Computed values

In experiments on NaAsS2 (monoclinic, P21/c), the density is 2.86 g/cm³ (directly measured density).
Task: estimate the HSE result for NaAsS₂ [No. 15].
Answer: cell parameter a 7.887 Å, length of lattice vector b 8.418 Å, unit-cell parameter c 6.481 Å, density 2.950 g/cm3, mean nearest-neighbour (NN) spacing 2.403 Å and angle between the a and c axes of the conventional cell 122.0 degrees

Task: estimate the r²SCAN result for a Mo dopant on a W site (Mo_W) in Al₂WO₆ [No. 136] (1 out of 4).
Answer: cell parameter a 4.486 Å, unit-cell parameter c 8.596 Å, average distance from the dopant site to its 6 nearest neighbors 1.912 Å and relative change in volume per atom -0.086 %

Q: What does r²SCAN give for a W dopant on a Hf site (W_Hf) in Hf₂Si [No. 140] (1 out of 16)?
A: The cell parameter a is 6.496 Å, the unit-cell parameter c is 5.168 Å, the average distance from the dopant site to its 15 nearest neighbors is 3.119 Å and the relative change in volume per atom is -1.917 %.

Q: What does GGA-PBEsol give for a Na dopant on a Ge site (Na_Ge) in Gd₂GeO₅ [No. 14] (1 out of 4)?
A: The cell parameter a is 9.490 Å, the length of lattice vector b is 7.086 Å, the unit-cell parameter c is 6.592 Å, the average distance from the dopant site to its 4 nearest neighbors is 2.276 Å and the relative change in volume per atom is -0.986 %.

Q: What does r2SCAN+D3(BJ) give for TaMo₄S₁₀ [No. 8]?
A: The cell parameter a is 12.22 Å, the length of lattice vector b is 3.213 Å, the unit-cell parameter c is 14.31 Å, the density is 5.445 g/cm3, the mean nearest-neighbour (NN) spacing is 2.403 Å and the angle between the a and c axes of the conventional cell is 106.2 degrees.

Task: estimate the r²SCAN result for Be substituting for Al (site 2 of 3) in Ga5Al3As8 [R3m] (1 in 9).
Answer: cell parameter a 3.999 Å, unit-cell parameter c 78.12 Å, average distance from the dopant site to its 4 nearest neighbors 2.292 Å and relative change in volume per atom -1.150 %

Task: estimate the GGA-PBEsol result for La₃Pt₃Ge [No. 2].
Answer: cell parameter a 4.241 Å, length of lattice vector b 5.868 Å and unit-cell parameter c 14.09 Å

Q: What does r²SCAN give for Au₃Zn₁₃ [No. 38]?
A: The cell parameter a is 7.756 Å, the length of lattice vector b is 7.755 Å and the unit-cell parameter c is 7.871 Å.